Calculated properties

Compound & Symmetry & Case & Theory & Remark & Formation energy per atom [eV per atom] \\
\hline
SnWO5 & Amm2 & - & vdW-DF & - & -1.84 \\
CsZnCl3 & R-3m, #166 & - & PW91 & doubtful: it includes the strain energy of another functional's geometry & -1.54 \\
Al2SeS & Pmn2_1, #31 & - & RPBE & - & -0.70 \\
BiScSeTe2 & - & 2D sheet & PET-MAD-S 1.6 (machine-learned potential) & - & -0.93 \\
AgGaV2O6 & P4/mmm, #123 & - & PBE & doubtful: it includes the strain energy of another functional's geometry & -1.65 \\
RuCoNiSi6 & P3m1, #156 & - & SevenNet-0 (machine-learned potential) & - & -0.43 \\
Sn5CdO6 & P4mm, #99 & - & optB88-vdW & doubtful: it includes the strain energy of another functional's geometry & -1.40 \\
Lu3Fe13C2 & P6/mmm, #191 & - & PBE & - & -0.12 \\